[LAK + Landauer transport] Zn substituting for Cu at the (101)[010] symmetric tilt grain boundary in θ-CuAl2, 4.34 solute atoms per nm² (remark: the same calculation in r2SCAN missed its lab check on pure metals' clean boundaries; a lower structure of the clean boundary exists; the solute hardly binds there; the solute's site lies off the boundary plane; may not be converged): RA_doped − RA_clean = 0.066 fΩ m², resistance-area product = 0.743 fΩ m², average electron reflection coefficient = 41.5 %, areal Landauer conductance = 0.5594 ×10¹⁵ S/m²
[PBEsol on r2SCAN+rVV10 geometries] free-standing SnO₂(110) thin film (rutile, P42/mnm, 4 cation layers), at -2% biaxial strain, bare (remark: not checked against measurements): surface energy γ (mean of both faces, relative to the equally strained crystal) = 1.10 J/m^2, energy relative to the bulk rutile (P42/mnm) phase without strain = 422.9 meV per cation, energy of the equally strained crystal that it was cut from relative to the bulk rutile (P42/mnm) phase without strain = 69.6 meV per cation, magnitude of the vacuum potential step across the slab = 0.01 eV
[scalar-relativistic PBE0] isolated neutral Cr–Zr diatomic system, lowest electronic state found, classical scattering by the repulsive part of the potential, by centre-of-mass energy (remark: not checked against measurements): momentum-transport cross section for collisions at 100 eV = 3.60 Å², momentum-transport cross section for collisions at 300 eV = 2.35 Å², momentum-transport cross section for collisions at 1000 eV = 1.33 Å², momentum-transport cross section for collisions at 3000 eV = 0.672 Å²
[ωB97M-V/SMD//B3LYP-D4] Si-H cleavage by HF(aq) in Si(OH)₂F-H, 3 further explicit waters, etchant at 1 mol/L, associative path (remark: this method missed its lab check): electronic energy of the pre-reaction complex with respect to the separated reactants = -35.3 kJ mol⁻¹, electronic energy of the first transition state (Si–F bond formation with 2 hydrogen transfers) with respect to the isolated reactants = -17.5 kJ mol⁻¹, electronic energy of the adduct intermediate relative to the separated reactants = -50.1 kJ mol⁻¹, electronic energy of TS2 (Si–H bond cleavage and H transfer) relative to separated reactants = 14.6 kJ mol⁻¹, product complex (PC) electronic energy relative to infinitely separated reactants = -117.1 kJ mol⁻¹
[DFT (LDA)] perovskite polymorph of KNbO₃, (001) film at -3% biaxial strain, space group P4mm, pseudocubic axes a ≤ b (remark: not checked against measurements): mean Nb polar displacement along the a axis = 0.000 Å, mean Nb polar displacement ⟨ub⟩ = 0.000 Å, average Nb polar off-centering along c = 0.230 Å
[rev-vdW-DF2] Mo(NH₃)(CO)₅* → Mo(NH₃)(CO)₄* + CO* on the Mo/N-terminated β-Mo₂N(001) surface (remark: an earlier saddle may be higher; the saddle is mainly another motion than the bond's breaking): Mo-O bond length in the transition state (breaking bond) = 2.74 Å, imaginary frequency of the transition state (magnitude, rigid slab) = 79 cm-1, net Bader charge of the adsorbate at the transition state = -2.50 e, E_ZPE(TS) − E_ZPE(IS) = -0.02 eV
[B3LYP-D4/C-PCM with no outer waters] [Co(C₃H₄N₂)(OH)(H₂O)₄]⁺ in aqueous solution, octahedral, quartet, ligand bound by 1 ring N, protonated at ring N; ligand, in any protonation state: pyrazole: highest vibrational wavenumber in the harmonic approximation = 3836 cm-1
[r2SCAN-D4//ωB97X-D3(BJ)] the gas-phase dissociation CH2FCH=CH2 → CH2FCHCH + H, parent molecule: 3-fluoropropene (remark: not checked against measurements): energy required to break the bond at T = 0 K = 4.54 eV
[r2SCAN+rVV10] Mg and Ti co-doped wurtzite GaN (12.5% and 12.5% of cation sites, respectively), stress-free, one quasi-random Ga36Mg6Ti6N48 cell: mean Bader charge on Ga atoms = 1.66 e, mean Bader charge on Ti atoms = 2.04 e, mean Bader charge on Mg atoms = 1.70 e, mean Bader charge on N atoms = -1.71 e
[DFT-PBEsol] Cu at the coincidence interface of Ru(0001) with TiN(001), one solute atom per 1.01 nm², matched at 16:11 surface cells, rotated by 4.3°, TiN strained by 3.1% and -0.2% (remark: not checked against measurements; an idealized interface, with no sites tried inside the TiN): segregation energy at the preferred site with respect to the substitutional position in bulk Ru (negative = exothermic) = -1.39 eV
[ωB97X-D3(BJ)] activated complex of the gas-phase reaction in which SiHCl₃ silylates SiH₂Cl₂ to yield SiH₂ClSiCl₃ and HCl, singlet path: r_Si–Cl (breaking bond) = 2.50 Å, Mayer bond index of the breaking Si···Cl bond = 0.54, r_H–Si (breaking bond) = 1.75 Å, Mayer bond index of the breaking H···Si bond = 0.35, length of the forming Si–Si bond = 2.65 Å, Mayer bond order for the newly forming silicon–silicon bond = 0.48
[DFT-HSE06] Ge, P_Ge–Fᵢ pair, in its lowest form at each charge: relaxation volume of the defect with charge 0 = 2.9 Å³, slope of the defect formation energy versus biaxial strain in the (001) plane (tensile positive) for charge state 0 = -17 meV/%, dE_f/dε for uniaxial stress ∥ [110] (ε > 0 in tension, q = 0, min. over orientations) = -11 meV/%, highest slope of formation energy vs. tensile strain among defect orientations, uniaxial stress along [110], charge 0 = -5 meV/%
[ωB97M-V/SMD//B3LYP-D4] second transition state in the aqueous cleavage of the In-O bond of In(OH)2(H2O)-OGa(OH)2(H2O) (a cluster model of an oxide of In, Ga, Zn or Sn, such as IGZO or ITO) by F⁻, 3 further explicit waters, etchant at 1 mol/L, a path on which the metal first binds the new group; at this point: In-O breaks: bond order (Wiberg) of the In–O linkage to the departing fragment = 0.09, central In atomic charge (IAO) = 1.59 e, IAO partial charge of the leaving oxygen atom = -0.89 e
[r2SCAN+rVV10] single K atom on suspended graphene with a hexavacancy (one C6 ring missing) whose 6 rim atoms are each saturated with one H, where it lands, in a periodic sheet of 72 atoms: vacuum level on the atom's side minus Fermi level = 2.33 eV
[DFT-HSE06] (021) twin boundary in the monoclinic phase of HfO₂ (remark: from thin grains and few k-points, so it can be tenths of an eV off): calculated Eg = 5.76 eV, highest occupied level vs. bulk VBM = -0.12 eV, lowest unoccupied state relative to the bulk CB minimum = -0.06 eV
[DFT (LDA)] Sc-doped polar orthorhombic HfO₂ (Pca2₁) with Sc on 6.25% of cation sites and charge-compensating vacancies on 1.56% of O sites, (111) film at -1% biaxial strain, one quasi-random Hf30Sc2O63 cell, single domain, axis 1 the long one and 3 along the polarization as counted from fluorite (remark: not checked against measurements): e33 = -1.42 C m⁻², e31 = -0.90 C m⁻², e32 = -1.29 C m⁻², e15 = -0.09 C m⁻², e24 = 0.70 C m⁻²
[RPBE//rev-vdW-DF2] the reaction Mo((CH3)3CN)2(N(CH3)2)2* → Mo(CH3C(CH2)(CH3)N)((CH3)3CN)(N(CH3)2)2* + H* on Mo(321) precovered with 5.4 Al per nm², 1.67 nm² cell (remark: the clean surface was searched harder than the layer): ΔΔE_TS (covered − clean, each vs. gas phase) = 1.75 eV
[DFT-r2SCAN] gallium-doped tetragonal ZrO₂ (space group P42/nmc) with Ga on 6.25% of its cation sites and compensating vacancies on 1.56% of its O sites, clamped to the polar phase's (111) plane at +2% biaxial strain, in its own lowest orientation, one quasi-random Zr30Ga2O63 cell (remark: not checked against measurements; the tetragonal cell is distorted, and is tetragonal only on average): pseudocubic lattice parameter, shortest axis = 5.112 Å, bpc (apc ≤ bpc ≤ cpc) = 5.118 Å, longest edge of the pseudocubic cell = 5.263 Å
[DFT-r2SCAN] A-La₂O₃, Al_La–Oᵢ pair, in its lowest form at each charge (remark: the supercell may bias an open shell's anisotropy; not checked against measurements): algebraically smallest eigenvalue of Pij, the elastic dipole tensor, in the +1 charge state with EF at the valence-band edge (positive if the crystal expands) = -11.2 eV, intermediate principal value of the force dipole tensor (elastic dipole, positive for dilation of the crystal) in the +1 charge state, EF at the valence band top = -4.6 eV, elastic dipole tensor, max. principal value (q = +1, EF at VBM, > 0 for expansion) = 5.9 eV
[DFT-r2SCAN] amorphous In-Ga-Zn oxide (In:Ga:Zn = 1:1:2), O atom (of a hydroxyl; neighbours Zn at 1.93 Å (which has 4 O), Ga at 1.99 Å (5 O); H at 0.991 Å; 0.99 Å from the defect) at interstitial H (charge -1; as a hydroxyl; nearest metals Zn at 2.3 Å, Zn at 2.3 Å, Ga at 2.5 Å, Ga at 2.8 Å and In at 3.0 Å) (remark: not checked against measurements; a learned potential made the glass; metals trap two of the electrons, and in HSE06 such forms are almost never as stable as charge +1; without the cell's charged background, about 0.2 eV higher per unit of positive charge; with the core hole its sign may differ): O 1s binding energy shift in the initial-state approximation, relative to the O mean in the pristine film = -0.04 eV, initial-state O 1s core-level shift (CLS) from the same atom's binding energy in the pristine structure = 0.21 eV
[DFT-r2SCAN] near-interface P–H complex (P on the Si site) in SiO₂/Si(001), 3.7 Å into the Si from interface 1 (remark: one site in one model; this method missed its lab check): bond length Si-H (q = 0) = 1.479 Å, harmonic Si-H stretching-mode wavenumber (q = 0) = 2183 cm-1, anharmonic Si–H stretch-mode frequency at charge state 0 = 2097 cm-1, harmonic Si-D stretching-mode wavenumber in the 0 charge state = 1571 cm-1, ν_anh(Si-D), charge 0 = 1526 cm-1
[HSE06 on r2SCAN geometries] Ge (Fd-3m) with As on 3.12% of the Ge sites (1.4×10²¹ cm⁻³), periodic array of neutral dopants, at the undoped r2SCAN lattice, no spin-orbit coupling, conduction band edge taken at L (remark: this method missed its lab check; the sampled k-points may miss some valleys): m*_opt (electrons) = 0.203 m₀, ωp (unscreened) = 3.05 eV
[r2SCAN+rVV10] MFM capacitor at 0 V (ferroelectric: tetragonal P4mm BaTiO₃ (001), both electrodes: Cr (001)), 16 cation planes thick, ending in TiO2 below and BaO above, bcc Cr strained to fit the film, single domain, polarized away from the top interface, planes counted from the interface that the polarization points away from (remark: not checked against measurements; an interface reacted): average cation Bader charge in cation layer 13 = 1.56 e, average cation Bader charge in cation layer 14 = 2.27 e, average cation Bader charge in cation layer 15 = 1.57 e, average cation Bader charge in cation layer 16 = 1.85 e
[HSE06 ΔSCF on r2SCAN+rVV10 geometries] clean β-Ga₂O₃(010) slab, O atom (in C2H3O2; bonded to C, and to Ga of the surface; one of 2 alike) of reacted acetic acid (split into C2H3O2 (on Ga) and H (on O)), coverage 0.73 per nm² (remark: not checked against measurements; the surface is metastable, as it has a lower form; other products may be lower): ΔBE(O 1s) vs. O bonded to C in AcOH(g) = 0.35 eV